Computed values

- gas-phase dissociative electron attachment e⁻ + TeMe(OtBu) → TeMe + OtBu⁻: ωB97M-V//ωB97X-D3(BJ) (remark: not checked against measurements) thermochemical threshold energy at 0 K 0.38 eV
- gas-phase ion-pair formation e⁻ + ZrCl3(hmds) → ZrCl3⁻ + hmds⁺ (rearranged) + e⁻, hmds: bis(trimethylsilyl)amido: ωB97M-V//ωB97X-D3(BJ) (remark: not checked against measurements; a ground state's spin is unsure) thermochemical threshold energy at 0 K 8.78 eV
- the gas-phase ion-pair formation e⁻ + Se(NMe2)(OH) → Se(OH)⁻ + NMe2⁺ (rearranged) + e⁻: PBE0-D3(BJ)//ωB97X-D3(BJ) (remark: not checked against measurements) thermochemical threshold energy at 0 K 6.39 eV
- dissociative ionization of gaseous Cr(C2H4)(CO)5 to Cr(CO)5⁺ + C2H4 + 2e⁻ by electron impact: B2GP-PLYP-D3(BJ)//ωB97X-D3(BJ) (remark: not checked against measurements; the double hybrid and the other functionals disagree; a ground state's spin is unsure) thermochemical threshold energy at 0 K 10.23 eV
- gas-phase ion-pair formation e⁻ + LaH(tBu)2 → La(tBu)2⁺ + H⁻ + e⁻: r²SCAN-D4//ωB97X-D3(BJ) (remark: not checked against measurements) thermochemical threshold energy at 0 K 6.67 eV
- gas-phase ion-pair formation e⁻ + Pt(CO)3(SMe2) → Pt(CO)2(SMe2)⁻ + CO⁺ + e⁻: ωB97M-V//ωB97X-D3(BJ) (remark: not checked against measurements) thermochemical threshold energy at 0 K 14.53 eV
- gas-phase dissociative ionization e⁻ + YPhCl2 → YPhCl + Cl⁺ + 2 e⁻: B2GP-PLYP-D3(BJ)//ωB97X-D3(BJ) (remark: not checked against measurements) thermochemical threshold energy at 0 K 18.23 eV
- gas-phase dissociative electron attachment e⁻ + Ge(iPr)Cl3 → Ge(iPr)Cl2⁻ + Cl: CCSD(T)//ωB97X-D3(BJ) (remark: not checked against measurements) thermochemical threshold energy at 0 K 1.17 eV